2H-MoSe2 [P63/mmc], Ge on Mo's site, with the pure elements as reservoirs by r2SCAN+rVV10 with HSE06 band edges (remark: not checked against measurements) -> formation energy with Fermi level in mid gap 4.29 eV, most stable charge with Fermi level in mid gap -1 e
isolated system of one neutral antimony atom and one neutral iridium atom, lowest electronic state found, spin-unrestricted by scalar-relativistic r2SCAN -> expectation value of S² (1.5 Å apart) 0.00, expectation value of S² (1.6 Å apart) 0.00, expectation value of S² (1.8 Å apart) 0.00, expectation value of S² (2 Å apart) 0.00, expectation value of S² (2.2 Å apart) 0.00
RuCp2 adsorbed on α-cristobalite SiO2(101) with 4.9 F per nm², coverage 0.61 per nm², intact by RPBE-D3//r2SCAN+rVV10 (remark: not checked against measurements) -> adsorption energy (negative if bound) -0.41 eV
aqueous half-reaction [RuF4(H2O)2]⁻ + e⁻ ⇌ [RuF4(H2O)2]²⁻ by PBE0-D3(BJ)/SMD//B3LYP-D4 with 12 explicit outer waters (remark: the method's mean absolute error on like measurements is 0.19 V) -> standard reduction potential vs SHE -0.73 V
NiCp(NO) adsorbed on Ni-terminated δ-Ni2Si(100) (axes b < a < c) by optB88-vdW//rev-vdW-DF2 (remark: the same calculation in rev-vdW-DF2 missed its lab check on binding energies) -> harmonic free energy of adsorption at 10 Pa (200 °C) -1.55 eV, harmonic free energy of adsorption at 10 Pa (300 °C) -1.27 eV, harmonic free energy of adsorption at 10 Pa (400 °C) -1.00 eV
Hf-doped wurtzite GaN with Hf on 18.8% of cation sites and charge-compensating vacancies on 6.25% of cation sites, stress-free, one quasi-random Ga36Hf9N48 cell, single domain by PBEsol (remark: the same calculation in r2SCAN+rVV10 missed its lab check; functionals disagree widely) -> piezoelectric constant d33 9.0 pm/V, piezoelectric constant d33,f of a clamped film (along c) 5.53 pm/V
isolated system of one neutral boron atom and one neutral arsenic atom, lowest electronic state found by scalar-relativistic r2SCAN -> highest occupied orbital energy (1.4 Å apart) -6.98 eV, highest occupied orbital energy (1.5 Å apart) -6.71 eV, highest occupied orbital energy (1.6 Å apart) -6.44 eV
WBe12 [I4/mmm, No. 139], r2SCAN structure by r2SCAN+SOC + Boltzmann transport with a constant mean free path (remark: the same calculation in r2SCAN missed its lab check; a component's sign depends on the scattering that is assumed) -> ordinary weak-field Hall coefficient at 295 K (negative if electron-like) (field along a) -0.398 ×10⁻¹⁰ m³/C, ordinary weak-field Hall coefficient at 295 K (negative if electron-like) (field along c) 3.27 ×10⁻¹⁰ m³/C, ordinary weak-field Hall coefficient at 295 K (negative if electron-like) (averaged over directions) 0.825 ×10⁻¹⁰ m³/C